DFT results

Q: What does DFT-LDA give for AgVI₄ [C2] (remark: doubtful)?
A: The reciprocal of the direction-averaged inverse hole effective mass is 1.902 m_0.

Task: estimate the GLLB-SC result for Hf₃ZrO₈ [P4̄m2] (remark: doubtful).
Answer: reciprocal of the direction-averaged inverse hole effective mass 1.665 m_0

Task: estimate the WC result for Pb₃SeO₆ [R3̄] (fixed Ba₃SeO₆ cell) (remark: doubtful: the gap is so narrow that the bands may be inverted).
Answer: reciprocal of the direction-averaged inverse hole effective mass 1.013 m_0

Q: What does r2SCAN meta-GGA give for C₂P₂Te₃ [Pnma]?
A: The reciprocal of the direction-averaged inverse hole effective mass is 1.199 m_0.

Task: estimate the GGA-PBEsol result for Na₃VTe₄ [P4̄3m] (fixed Ag₃VTe₄ cell).
Answer: reciprocal of the direction-averaged inverse hole effective mass 1.083 m_0

Q: What does SCAN give for PbAg2GeO4 [I222] (at 4 GPa)?
A: The reciprocal of the direction-averaged inverse hole effective mass is 0.843 m_0.

Q: What does GGA-PBEsol give for Sr₆AsP₂At₃ [C2/m] (+2% [100] uniaxial strain) (remark: doubtful)?
A: The reciprocal of the direction-averaged inverse hole effective mass is 0.583 m_0.

Task: estimate the vdW-DF result for TeAsI [P3m1].
Answer: reciprocal of the direction-averaged inverse hole effective mass 0.674 m_0